rhombohedral ordered SrS0.5Se0.5 (space group R-3m, #166) by DFT (LDA) -> ΔH_f -2.37 eV per atom
monoclinic ordered Ga0.5Al0.5N (space group Cm, #8) by DFT (r2SCAN) -> minimum first-shell distance around N 1.883 Å, maximum first-shell bond length around nitrogen 1.953 Å